First-principles data

Crystal	Space group	Method	Remark	Magnetic moment [μ_B/atom]
Cd4S7	R3, #146	r2SCAN	-	0.00
Sc6Zr14CdB38Bi	P3m1, #156	r2SCAN	-	0.00
Nb3Pb2N	I4/mmm	r2SCAN	the magnetic order is undecided	0.10
MgSc2HfSe6	R3, #146	r2SCAN	-	0.00
HfZrRu2	Fm-3m, #225	r2SCAN	-	0.00
Ca2Mg6ZnN6	P63/mmc	r2SCAN	-	0.00
NaCaP	P-62m, #189	r2SCAN	-	0.00
K2AlF5	Cmcm, #63	r2SCAN	-	0.00